We ran PET-MAD-S 1.6 (machine-learned potential) on substitutional P on the Bi site (PBi) (site 2 of 2) in triclinic La6As2SbBi3 in P-1, #2 (1 in 9) and found that its substitutional energy is -0.68 eV.
We ran HSE on a neutral Pd-on-Cu antisite in RhPdCuAl in F-43m (32-atom cell, from the pure elements) (remark: doubtful: it includes the strain energy of another functional's geometry) and found that its defect formation enthalpy ΔHf is 0.76 eV.
We ran GGA-PBEsol on tetragonal Al6Zn2Sr in P4/mmm, #123 and found that its unit-cell parameter a is 4.094 angstrom and its unit-cell parameter c is 9.827 angstrom.
When monoclinic Mo3Ti4 in C2/m, #12 is calculated with HSE, the DOS within ~0.4 eV of EF is 1.028 states/eV per atom.
We ran GAM on a (1 1 0) slab of tetragonal WNb8 in I4/mmm, #139 (20.8 Å film) and found that its E_vac − EF is 4.39 eV.
When the (010) surface of Fe2HfSi2 in Pbcm (13.9 Å film) is calculated with GGA-PBEsol (remark: doubtful), the DOS within ~0.2 eV of EF is 0.605 states/eV per atom, the DOS spin polarization near EF is -2.42 % and the max. atomic spin moment ms is 1.331 Bohr magnetons.
We ran r²SCAN on Zn4RuO6 in R-3c and found that its net magnetization is 0.18 μB/atom.
When a neutral O vacancy (VO) (site 1 of 3) in monoclinic La6NO5 in C2/m, #12 (36-atom cell, from the pure elements) is calculated with HSE (remark: doubtful: it includes the strain energy of another functional's geometry), the defect formation enthalpy ΔHf is 6.35 eV.
When CoIn in P6/mmm is calculated with GGA-PBEsol, the DOS within ~0.2 eV of EF is 1.321 states/eV per atom, the DOS spin polarization near EF is -69.08 % and the max. atomic spin moment ms is 0.983 Bohr magnetons.
We ran BLYP on a neutral Li-on-U antisite defect (LiU) in trigonal ULi2N2 in P-3m1, #164 (30-atom cell) and found that its DOS within ~0.4 eV of EF is 0.542 states/eV per atom, its DOS spin polarization near EF is 60.92 %, its net spin magnetisation per cell is 6.985 Bohr magnetons and its max. atomic spin moment ms is 1.836 Bohr magnetons.
We ran GGA-PBEsol on substitutional C on the As site (CAs) (site 1 of 2) in triclinic CaAsSe3 in P1, #1 (1 in 6) and found that its substitutional energy is 3.12 eV.
When a neutral Ni-on-Co antisite defect (NiCo) in tetragonal Ni3CoZr2Si4 in P-4m2, #115 (40-atom cell) is calculated with GGA-PBEsol, the DOS within ~0.4 eV of EF is 0.486 states/eV per atom, the DOS spin polarization near EF is 2.79 %, the net spin magnetisation per cell is 1.148 Bohr magnetons and the max. atomic spin moment ms is 0.433 Bohr magnetons.